Calculated properties

| crystal | symmetry | case | theory | remark | result | experiment |
|---|---|---|---|---|---|---|
| C₉H₉ClN₂O₂ | P1̄, triclinic | +2.4% biaxial strain in (001), no Poisson relaxation | DFT (LDA) | - | hole mass (harmonic mean over directions) 2.664 m_e | - |
| AsGaO3 | P4mm | - | MS2 | - | hole mass (harmonic mean over directions) 0.978 m_e | - |
| AlVO₄ (aluminum vanadium oxide) | Cmcm, orthorhombic | - | mBJ | doubtful | hole mass (harmonic mean over directions) 1.786 m_e | - |
| CuLi₂IrH₆ (copper lithium iridium hydride) | P3̄m1, trigonal | - | DFT-PBEsol | - | hole mass (harmonic mean over directions) 0.685 m_e; shear modulus (Hill average) 15.78 GPa; Young's modulus (Hill average) 41.88 GPa; elastic constant C11 70.63 GPa; elastic constant C12 14.31 GPa | - |
| SiO₂ | P6₃22, hexagonal | - | r2SCAN+rVV10 | - | hole mass (harmonic mean over directions) 1.688 m_e | - |
| ZnS (zinc sulfide) | P6₃mc, hexagonal | +2.25% [11̄00] uniaxial strain, lateral dimensions fixed | DFT-r2SCAN | - | hole mass (harmonic mean over directions) 0.576 m_e; energy relative to the unstrained cell 3.975 meV/atom; uniaxial stress, positive in tension 2.978 GPa | unstrained ZnS (phase not stated): hole mass = 0.58 m_e |
| tetradymite-type Bi₂Se₂Te | - | +1.2% uniaxial deformation along [0001] | r2SCAN+D3(BJ) | - | hole mass (harmonic mean over directions) 0.364 m_e; median energy of the optical transitions 2.526 eV; energy relative to the unstrained cell 0.333 meV/atom; uniaxial stress, positive in tension 0.320 GPa | - |
| C₁₇H₁₅PO₄ | P1, triclinic | - | rVV10 | doubtful: the cell isn't fully relaxed | hole mass (harmonic mean over directions) 2.715 m_e | - |